DFT results

Task: estimate the r2SCAN result for ordered CdBe3S2.5Te1.5 [P3m1, trigonal].
Answer: atomic volume 20.0 Å^3/atom

Q: What does PBEsol+D3(BJ) give for ordered Ga0.2Al0.8N [I-4, tetragonal] (uniaxial strain ∥ [110]: +3%)?
A: The atomic volume is 10.7 Å^3/atom.